{"formula": "Ta2Cr", "sg": "I4/mmm", "case": "-0.5% uniaxial strain along [110]", "xc": "r2SCAN meta-GGA", "atomic volume [Å³ per atom]": 15.8}